Computed values

Task: estimate the GGA-PBEsol result for Co₂Zn₂Si (space group P-3m1).
Answer: basal-plane ρλ 10.05 10⁻¹⁶ Ω m², ρλ product along [001] 20.43 10⁻¹⁶ Ω m², Poisson's ratio (Voigt–Reuss–Hill average) 0.319, longitudinal wave velocity of the polycrystalline aggregate 5.827 km s⁻¹, polycrystalline transverse sound velocity 3.002 km s⁻¹ and Θ_D (elastic) 430.1 K

Task: estimate the r2SCAN+SOC result for CaPdAuAg (space group I-4m2).
Answer: average volume per atom 18.6 Å³/atom

Q: What does r²SCAN give for TaNi4Ga (space group F-43m)?
A: The mass density is 11.11 g/cm³, the average nearest-neighbor distance is 2.475 Å, the lattice parameter a is 6.622 Å and the mean bond length between the Ta site and its 16 nearest neighbours is 2.776 Å.

Task: estimate the PET-OMAD-S (machine-learned potential) result for CsRbAu₂ (space group P4/mmm).
Answer: single-crystal elastic constant C44 10.66 GPa, Poisson's ratio (Voigt–Reuss–Hill average) 0.275, longitudinal wave velocity of the polycrystalline aggregate 1.924 km s⁻¹, polycrystalline transverse sound velocity 1.071 km s⁻¹ and Θ_D (elastic) 109.3 K

Task: estimate the HSE03 result for Sr3InO (space group Pm-3m) (+1% biaxial strain in the (001) plane).
Answer: density of states within about 0.2 eV of the Fermi energy 0.732 states/eV per atom, strain energy per atom 0.528 meV/atom and mean in-plane stress σ_∥ (positive = tensile) 0.304 GPa

Task: estimate the GGA-PBEsol result for MgZn4S4Se (space group R3m) (+2% biaxial strain in the (0001) plane).
Answer: ε(0) 9.2

Task: estimate the DFT-LDA result for L10 NiFe (space group P4/mmm).
Answer: frequency of the lowest Γ-point optical mode (negative values denote imaginary frequencies) 213.6 cm-1

Q: What does rVV10 give for La₄Se₃OAt₄ (space group Cm) (remark: doubtful)?
A: The m_e* is 1.98 m_e.

Task: estimate the PBE0-1/3 result for 10H-SiC (space group P3m1).
Answer: calculated E_g 4.25 eV
In experiments on SiC (hexagonal, P63mc), the band gap is 3.26 eV.

Task: estimate the PET-MAD-S 1.6 (machine-learned potential) result for Sn₄SiGe₃ (space group Pmm2) (under +4.5% shear between [001] and [100]).
Answer: strain energy per atom 5.658 meV/atom and τ_shear 1.481 GPa

Q: What does rMS-RPBEl give for full-Heusler Co₂FeAl ((001) in-plane biaxial strain of -1%)?
A: The calculated E_g is 0.00 eV.

Q: What does PET-OMAD-S (machine-learned potential) give for Hf₂TaNbGe₂ (space group Immm) (remark: without LO-TO splitting)?
A: The highest-frequency Γ mode without LO–TO splitting is 260 cm-1.